Simulation summary

Formula & Symmetry & Theory & Energy of mixing from CdTe and ZnTe in the F-43m structure [meV/atom] \\
\hline
tetragonal ordered Zn$_{0.5}$Cd$_{0.5}$Te & P$\bar{4}$m2 & bond-order (force field) & 5.563 \\